First-principles data

Compound & Symmetry & Method & Remark & Total magnetic moment per atom [Bohr magnetons per atom] \\
\hline
LiGe$_{6}$(BF$_{4}$)N$_{6}$F$_{6}$ & No. 4 & vdW-DF-cx & - & 0.0 \\
W$_{2}$Ge & No. 123 & r2SCAN & - & 0.0 \\
Ca$_{2}$In(OH)S$_{3}$ & No. 166 & HSE06+D3 & - & 0.0 \\
TiCo$_{5}$ & No. 123 & r2SCAN & - & 1.1 \\
Re$_{5}$Ge$_{3}$ & No. 140 & r2SCAN & - & 0.0 \\
IrAu$_{15}$Al$_{32}$ & No. 229 & r2SCAN & - & 0.0 \\
Cu$_{2}$GaBi$_{2}$ & No. 139 & r2SCAN & - & 0.0 \\
Ni$_{8}$Ru & No. 139 & r2SCAN & - & 0.9 \\
Li$_{6}$Ba$_{8}$Mg$_{2}$NF$_{23}$ & No. 44 & r2SCAN & - & 0.0 \\
HfZr$_{3}$Fe$_{6}$Al$_{2}$ & No. 160 & r2SCAN & - & 0.0 \\
Y$_{3}$IrC & No. 63 & r2SCAN & the magnetic order is undecided & 0.1 \\
MgAu$_{2}$F$_{8}$ & No. 14 & r2SCAN & - & 0.0 \\
KTlSn$_{2}$O$_{3}$ & No. 146 & r2SCAN & - & 0.0 \\
LaThPd$_{2}$As$_{2}$O$_{2}$ & No. 99 & r2SCAN & - & 0.0 \\
Al2 Lu1 O6 Y1 & No. 11 & r2SCAN & - & 0.0 \\
Sr23MoSi7PO8 & Pm & r2SCAN+rVV10 & - & 0.0 \\
W$_{4}$Al & No. 87 & revTPSS & - & 0.0 \\
LiRhAl$_{2}$ & No. 225 & r2SCAN+rVV10 & - & 0.0 \\
Mn$_{2}$BiTe & No. 187 & r2SCAN & - & 0.0 \\
AlP & No. 55 & r2SCAN & - & 0.0 \\
LaMgAlSiN4 & P31 & r2SCAN & - & 0.0 \\
RbNaCaLu$_{4}$O$_{8}$ & No. 36 & r2SCAN & - & 0.0 \\
TaWTcC$_{2}$N & No. 156 & r2SCAN & - & 0.0 \\
Zr$_{6}$Sn$_{3}$C$_{4}$ & No. 194 & r2SCAN & - & 0.0 \\
Ca23TiW7PoO48 & P-1 & r2SCANh & - & 0.0 \\
Sc2TiO5 & Pnma & HSE06 & - & 0.0 \\
CdAs$_{2}$O$_{6}$ & No. 193 & r2SCAN+rVV10 & - & 0.0 \\
Y$_{3}$NiPd & No. 146 & r2SCAN & - & 0.0 \\
Ta$_{3}$Fe$_{5}$Be$_{2}$ & No. 127 & r2SCAN & - & 0.1 \\
RbSiTe$_{2}$ & No. 121 & r2SCAN & - & 0.0 \\
Cs$_{2}$MnReN$_{4}$ & No. 36 & r2SCAN & - & 0.0 \\
Cs2Au & P-3m1 & r2SCAN+rVV10 & the magnetic order is undecided & 0.1 \\